NH2 adsorbed on Mo(321) precovered with 10.8 F per nm², 1.11 nm² cell by rev-vdW-DF2 => smallest bond length between N of the adsorbate and Mo of the surface 2.10 Å, longest N-H bond length in the adsorbate 1.03 Å